HSE06 hybrid DFT gives strontium at the lanthanum position next to silicon at the aluminum position in rhombohedral lanthanum aluminate (No. 167) an E_bind for p-type limit, E_F = E_v (> 0 is attractive) of -0.07 eV, an E_bind for E_F = E_v + E_g/2 (> 0 is attractive) of 0.13 eV and an E_bind for n-type limit, E_F = E_c (> 0 is attractive) of 0.13 eV.